Calculated properties

| formula | case | functional | remark | initial-state O 1s binding-energy shift (relative to its element's mean in the defect-free film) [eV] | initial-state O 1s binding-energy shift (relative to the same atom without the defect) [eV] |
|---|---|---|---|---|---|
| am-InGaZnO₄ | O atom (bonded to 2 In, 1 Ga and 1 Zn; 2.82 Å from the defect) at an O vacancy (charge +2; the missing O was bonded to 2 Ga and 1 Zn; nearest metals Zn at 1.6 Å, Ga at 2.3 Å, Ga at 2.3 Å, Ga at 2.6 Å and Ga at 3.2 Å) | r²SCAN | not checked against measurements; a learned potential made the glass; without the cell's charged background, about 0.2 eV higher per unit of positive charge; with the core hole its sign may differ | 0.88 | 0.28 |